Calculated properties

At the MACE-MPA-0 (machine-learned potential) level, a (010)-oriented orthorhombic ZnFe₅ surface (Cmmm) (11.8-Å-thick slab) shows a surface energy γ of 2.47 J/m2.
According to vdW-DF2, Ga_Si (site 3 of 5) in trigonal Ge₂Si₅C (P3m1) (1-in-20 replacement) has a density of electronic states g(E) within roughly 0.4 eV on either side of the Fermi level of 0.104 states/eV per atom.
At the DFT-HSE06 level, the (100) surface of Ru2AlP (Cmcm) (6.1 Å film) (remark: doubtful) shows a density of electronic states g(E) within roughly 0.2 eV on either side of the Fermi level of 0.439 states/eV per atom.
At the r2SCAN+D3(BJ) level, tetragonal In₂BeSiN₄ (I4̄2m) shows a V/N of 11.6 Å3/atom.
At the PET-OMat-S (machine-learned potential) level, rhombohedral ordered In₀.₆Ga₀.₄As₀.₈Sb₀.₂ (R3m) shows a shear modulus (VRH average) of 21.54 GPa, a Young's modulus (Voigt–Reuss–Hill average) of 56.12 GPa, a second-order elastic constant C11 of 80.11 GPa, a second-order elastic constant C12 of 31.57 GPa, a second-order elastic constant C13 of 27.16 GPa and a second-order elastic constant C33 of 94.91 GPa.
At the r2SCAN+rVV10 level, trigonal InVNbC (P3̄m1) shows a density of electronic states g(E) within roughly 0.4 eV on either side of the Fermi level of 0.551 states/eV per atom.
According to DD-RSH-CAM, In3GaS4 (Pm) has a computed largest eigenvalue gap in the neighborhood of the Fermi level of 2.909 eV and a computed gap between the highest occupied and lowest unoccupied levels of 2.909 eV.
At the DFT-HSE06 level, orthorhombic ordered Sc₀.₅In₀.₅N (Pmc2₁) shows a formation enthalpy of -0.87 eV/atom.
At the DFT-HSE06 level, a neutral N vacancy (4-fold site) in Li4Sr3Ge2N6 (C2/m) (45-atom cell) (remark: doubtful: the result may have an error that comes from the set-up or the analysis) shows a largest single-site spin moment (m_max) of 0.059 Bohr magnetons.
At the PET-OMat-S (machine-learned potential) level, a (001)-oriented orthorhombic NiRu₂ surface (Cmcm) (10.5-Å-thick slab) shows a surface energy γ of 2.35 J/m2.
According to MACE-MPA-0 (machine-learned potential), tetragonal SnRu₅Hf₄ (P4/mmm) (remark: without LO-TO splitting) has a highest phonon wavenumber at q = 0 (without LO–TO splitting) of 212 cm-1.
At the DFT-r2SCAN level, Vac_Ga× (site 1 of 3) in tetragonal Al₃Ga₄ZnSr₂ (P4̄m2) (30-atom cell, chemical potentials of the pure elements) shows a defect formation enthalpy ΔHf of 1.19 eV.
At the DFT-PBEsol level, Sb substituting for B in Mg3BN3 (P4/mmm) (1 in 8) shows a total magnetic moment per cell of 2 Bohr magnetons and a largest single-site spin moment (m_max) of 0.138 Bohr magnetons.
At the r2SCAN+D3(BJ)-ATM level, Pd_Cu in monoclinic ordered CuBS₁.₅Se₀.₅ (C2) (1-in-8 replacement) shows a total magnetic moment per cell of 1 Bohr magnetons and a largest single-site spin moment (m_max) of 0.411 Bohr magnetons.
According to DFT-r2SCAN, Nᵢ× in orthorhombic KH₂N (P2₁2₁2) (32-atom supercell) (remark: doubtful: the result may have an error that comes from the set-up or the analysis) has a largest single-site spin moment (m_max) of 0.171 Bohr magnetons.
According to DFT-HSE06, tetragonal Ga₃Ni₂Ru (P4/mmm) has a density of electronic states g(E) within roughly 0.2 eV on either side of the Fermi level of 0.256 states/eV per atom.
According to HSE12s, the (100) surface of BaGa2Ge2 (I4/mmm) (4.5 Å film) has a computed bandgap energy of 0.00 eV.
At the SevenNet-0 (machine-learned potential) level, Vac_Zn× in tetragonal ZnCdMgO₃ (P4̄m2) (48-atom cell, chemical potentials of the pure elements) shows a defect formation enthalpy ΔHf of 5.25 eV.
According to HSEsol, tetragonal PbNi₅As (P4/mmm) has a V/N of 12.7 Å3/atom.
According to BEEF-vdW, Zr2Ti3C5 (Immm) has a density of electronic states g(E) within roughly 0.4 eV on either side of the Fermi level of 0.168 states/eV per atom.
At the DFT-r2SCAN level, Pt_Rh in cubic Pd₇Rh (Fm3̄m) (1-in-4 replacement) shows a density of electronic states g(E) within roughly 0.4 eV on either side of the Fermi level of 1.603 states/eV per atom.
According to DFT-r2SCAN, Sr_La in orthorhombic BiLaTe (Pnma) (1-in-8 replacement) has a ΔE_sub of 0.93 eV.
At the r2SCAN+SOC level, rhombohedral ZnPdIr₂Sc₄ (R3̄m) shows a density of electronic states g(E) within roughly 0.4 eV on either side of the Fermi level of 0.501 states/eV per atom.
At the DFT-r2SCAN level, NaGeF2Br (P21/m) shows a V/N of 19.0 Å3/atom.
At the DFT-PBEsol level, Ag_Pd in cubic Cu₄PdTa (F4̄3m) (1-in-4 replacement) shows a density of electronic states g(E) within roughly 0.4 eV on either side of the Fermi level of 0.447 states/eV per atom.
At the DFT-PBEsol level, a (010)-oriented monoclinic AgPdS₄ surface (P2/c) (7.7-Å-thick slab) shows a density of electronic states g(E) within roughly 0.2 eV on either side of the Fermi level of 0.574 states/eV per atom.
According to DFT (LDA), the (010) surface of Ga3NAsSb (Imm2) (5.9 Å film) (remark: doubtful: it includes the strain energy of another functional's geometry) has a surface energy γ of 0.63 J/m2.
At the r2SCAN+D3(BJ)-ATM level, Mg2ZnV2O8 (C2/m) shows an average high-frequency dielectric constant of 3.811 and a polarization-averaged long-wavelength refractive index of 1.952.
According to DFT-PBEsol, monoclinic MgCuP₂O₇ (C2/c) has a largest single-site spin moment (m_max) of 0.653 Bohr magnetons.
At the DFT-PBEsol level, Hf_Y in cubic OsYBa₂O₆ (Fm3̄m) (1-in-4 replacement) (remark: not the ground state; doubtful) shows a ΔE_sub of -0.76 eV.
According to DFT (LDA), a neutral S-on-Hg antisite (next to 2 Cl) in K2Hg2SO3Cl4 (P21/m) (24-atom cell, from the pure elements) has a defect formation enthalpy ΔHf of 2.31 eV.
According to MACE-MPA-0 (machine-learned potential), hexagonal InAuHf (P6̄m2) has a second-order elastic constant C44 of 50.65 GPa, a ν_VRH of 0.337, a longitudinal sound velocity vl (polycrystalline) of 3.713 km s⁻¹, a vt (polycrystal) of 1.841 km s⁻¹ and a Debye temperature from elastic constants of 225.8 K.